Simulation summary

A Zn atom (neighbours O at 1.87, 1.91 and 1.97 Å; nearest metal Ga at 2.88 Å; 2.3 Å from the defect) at an O vacancy (charge +2; the missing O was bonded to 1 Ga and 3 Zn; nearest metals Zn at 2.1 Å, Zn at 2.2 Å, Zn at 2.3 Å, Ga at 2.4 Å and Zn at 3.5 Å) in a-Ga-Zn-O (cation ratio Ga:Zn = 1:5) was studied in r2SCAN (remark: such values missed their lab check; a learned potential made the glass; includes a lasting rearrangement of the glass), where its quadrupole coupling C_Q of ⁶⁷Zn equals 51.2 MHz and its field-gradient asymmetry η equals 0.25.
A Zn atom (bonded to 4 O; 3.76 Å from the defect) at an O vacancy (charge 0; the missing O was bonded to 2 In and 1 Ga; nearest metals Ga at 1.4 Å, In at 1.7 Å, In at 2.3 Å, Ga at 3.3 Å and Zn at 3.8 Å) in amorphous InGaZnO4 of low density (4.75 g/cm³) was studied in r2SCAN (remark: such values missed their lab check; a learned potential made the glass), where its quadrupole coupling C_Q of ⁶⁷Zn equals -26.8 MHz and its field-gradient asymmetry η equals 0.61.
A Zn atom (bonded to 4 O; 3.85 Å from the defect) at an O vacancy holding one H (charge -1; as H on metal; the missing O was bonded to 2 Ga and 2 Zn; nearest metals Ga at 1.1 Å, Ga at 1.7 Å, Zn at 2.5 Å, Ga at 3.2 Å and Zn at 3.4 Å) in a-Ga-Zn-O (cation ratio Ga:Zn = 2:1) was studied in HSE06 on r2SCAN geometries (remark: such values missed their lab check; a learned potential made the glass; metals trap two of the electrons, and in HSE06 such forms are almost never as stable as charge +1; includes a lasting rearrangement of the glass), where its quadrupole coupling C_Q of ⁶⁷Zn equals 38.1 MHz.
A Zn atom (bonded to 4 O; 3.95 Å from the defect) at an O vacancy (charge 0; the missing O was bonded to 1 In and 2 Ga; nearest metals Ga at 1.5 Å, Ga at 1.6 Å, In at 2.3 Å, Zn at 3.1 Å and Ga at 3.4 Å) in amorphous mixed oxide of indium, gallium and zinc in the atomic proportions 1:1:2 was studied in LAK on r2SCAN geometries (remark: such values missed their lab check; a learned potential made the glass), where its quadrupole coupling C_Q of ⁶⁷Zn equals -26.1 MHz.
A Zn atom (bonded to 4 O at 1.87 to 2.13 Å) in amorphous mixed oxide of indium, gallium and zinc in the atomic proportions 4:2:3 (defect-free, quenched sample 6) was studied in r2SCAN with semicore states (remark: such values missed their lab check; a learned potential made the glass), where its quadrupole coupling C_Q of ⁶⁷Zn equals 37.2 MHz.
Within r2SCAN, a Zn atom (bonded to 4 O; 2.63 Å from the defect) at interstitial H (charge +1; as a hydroxyl; nearest metals Zn at 2.3 Å, Zn at 2.4 Å, Zn at 2.4 Å, Zn at 2.6 Å and Zn at 2.6 Å) in a-In-Zn-O (cation ratio In:Zn = 1:3) (remark: such values missed their lab check; a learned potential made the glass) is found to have a quadrupole coupling C_Q of ⁶⁷Zn of 10.7 MHz and a field-gradient asymmetry η of 0.67.
A Zn atom (bonded to 4 O; 2.54 Å from the defect) at interstitial H (charge -1; as a hydroxyl; nearest metals Ga at 2.4 Å, Zn at 2.5 Å, Zn at 2.5 Å, Zn at 2.7 Å and Ga at 2.7 Å) in amorphous mixed oxide of indium, gallium and zinc in the atomic proportions 1:3:2 was studied in r2SCAN (remark: such values missed their lab check; a learned potential made the glass; metals trap two of the electrons, and in HSE06 such forms are almost never as stable as charge +1; includes a lasting rearrangement of the glass), where its quadrupole coupling C_Q of ⁶⁷Zn equals 23.6 MHz and its field-gradient asymmetry η equals 0.89.
A Zn atom (bonded to 4 O; 2.30 Å from the defect) at interstitial H (charge -1; as H on metal; nearest metals In at 1.8 Å, Zn at 1.9 Å, Zn at 1.9 Å, Zn at 2.3 Å and Ga at 3.2 Å) in amorphous In-Ga-Zn oxide (In:Ga:Zn = 2:1:1) was studied in HSE06 on r2SCAN geometries (remark: such values missed their lab check; a learned potential made the glass; usually not the lowest form at this charge), where its quadrupole coupling C_Q of ⁶⁷Zn equals 15.6 MHz.
Within r2SCAN, a Zn atom (bonded to 4 O; 2.25 Å from the defect) at an O vacancy (charge +2; the missing O was bonded to 2 In and 2 Zn; nearest metals In at 2.2 Å, Zn at 2.2 Å, Zn at 2.2 Å, In at 2.3 Å and Zn at 3.6 Å) in amorphous mixed oxide of indium, gallium and zinc in the atomic proportions 5:1:6 (remark: such values missed their lab check; a learned potential made the glass; includes a lasting rearrangement of the glass) is found to have a quadrupole coupling C_Q of ⁶⁷Zn of 21.1 MHz and a field-gradient asymmetry η of 0.61.
A Zn atom (bonded to 4 O; 2.31 Å from the defect) at interstitial H (charge +1; as a hydroxyl; nearest metals Zn at 2.2 Å, Zn at 2.3 Å, In at 2.4 Å, Zn at 2.8 Å and In at 2.9 Å) in amorphous In-Zn oxide (In:Zn = 1:1) was studied in LAK on r2SCAN geometries (remark: such values missed their lab check; a learned potential made the glass), where its quadrupole coupling C_Q of ⁶⁷Zn equals 22.3 MHz.
A Zn atom (bonded to 4 O; 3.10 Å from the defect) at interstitial H (charge -1; as a hydroxyl; nearest metals Zn at 2.4 Å, Zn at 2.4 Å, Zn at 2.6 Å, Zn at 2.8 Å and Zn at 2.9 Å) in a-In-Zn-O (cation ratio In:Zn = 1:5) was studied in r2SCAN (remark: such values missed their lab check; a learned potential made the glass; it may ionize in a larger cell; metals trap two of the electrons, and in HSE06 such forms are almost never as stable as charge +1; includes a lasting rearrangement of the glass), where its quadrupole coupling C_Q of ⁶⁷Zn equals 17.4 MHz and its field-gradient asymmetry η equals 0.54.
Within r2SCAN, a Zn atom (bonded to 4 O and 1 H; to 4 O without the defect; 1.69 Å from the defect) at an O vacancy holding two H (charge 0; as two H on metals; the missing O was bonded to 2 In, 1 Ga and 1 Zn; nearest metals Zn at 1.9 Å, In at 2.2 Å, Ga at 2.3 Å, In at 2.6 Å and Zn at 3.1 Å) in amorphous mixed oxide of indium, gallium and zinc in the atomic proportions 2:1:2 (remark: such values missed their lab check; a learned potential made the glass; includes a lasting rearrangement of the glass) is found to have a quadrupole coupling C_Q of ⁶⁷Zn of 9.8 MHz and a field-gradient asymmetry η of 0.69.
A Zn atom (bonded to 4 O at 1.95 to 2.02 Å) in amorphous In-Ga-Zn oxide (In:Ga:Zn = 2:1:3) (defect-free, quenched sample 1) was studied in r2SCAN (remark: such values missed their lab check; a learned potential made the glass), where its quadrupole coupling C_Q of ⁶⁷Zn equals 18.7 MHz and its field-gradient asymmetry η equals 0.65.
A Zn atom (bonded to 4 O; 3.55 Å from the defect) at interstitial H (charge -1; as H on metal; nearest metals Zn at 1.7 Å, In at 1.9 Å, Zn at 2.5 Å, In at 2.9 Å and Zn at 3.2 Å) in amorphous mixed oxide of indium, gallium and zinc in the atomic proportions 1:1:4 was studied in r2SCAN (remark: such values missed their lab check; a learned potential made the glass; usually not the lowest form at this charge), where its quadrupole coupling C_Q of ⁶⁷Zn equals -34.6 MHz and its field-gradient asymmetry η equals 0.72.
Within r2SCAN, a Zn atom (bonded to 3 O; 2.83 Å from the defect) at an O vacancy holding one H (charge -1; as H on metal; the missing O was bonded to 1 In and 3 Zn; nearest metals In at 1.9 Å, Zn at 1.9 Å, Zn at 2.3 Å, Zn at 2.4 Å and Zn at 3.6 Å) in a-In-Zn-O (cation ratio In:Zn = 1:2) (remark: such values missed their lab check; a learned potential made the glass; it may ionize in a larger cell; metals trap two of the electrons, and in HSE06 such forms are almost never as stable as charge +1) is found to have a quadrupole coupling C_Q of ⁶⁷Zn of 45.5 MHz and a field-gradient asymmetry η of 0.29.
Within HSE06 on r2SCAN geometries, a Zn atom (bonded to 4 O; 2.98 Å from the defect) at an O vacancy (charge +2; the missing O was bonded to 2 In and 2 Zn; nearest metals In at 2.4 Å, Zn at 2.5 Å, Zn at 2.5 Å, In at 2.7 Å and Zn at 3.0 Å) in amorphous In-Ga-Zn oxide (In:Ga:Zn = 5:1:3) (remark: such values missed their lab check; a learned potential made the glass) is found to have a quadrupole coupling C_Q of ⁶⁷Zn of 15.7 MHz.
A Zn atom (bonded to 4 O; 2.45 Å from the defect) at interstitial H (charge +1; as a hydroxyl; nearest metals Zn at 2.4 Å, Zn at 2.4 Å, In at 2.6 Å, Zn at 2.8 Å and Zn at 2.9 Å) in amorphous mixed oxide of indium, gallium and zinc in the atomic proportions 3:1:1 was studied in HSE06 on r2SCAN geometries (remark: such values missed their lab check; a learned potential made the glass), where its quadrupole coupling C_Q of ⁶⁷Zn equals 25.0 MHz.